Simulation summary

rev-vdW-DF2 gives CHCHCHCHCH* → CHCHCCHCH* + H* on Mo(110) (remark: this method missed its lab check) an activation barrier from the adsorbed reactant of 0.43 eV.
optB88-vdW//rev-vdW-DF2 gives cleavage of NH2* into NH* and H* on Ru(0001) with 5.9 NH per nm² preadsorbed (surface cell area 1.02 nm²) (remark: the same calculation in rev-vdW-DF2 missed its lab check on clean surfaces' barriers; the layer rearranges into a lower form than its reference; counts from the reactant's rearranged layer) an activation barrier from the adsorbed reactant of 1.01 eV.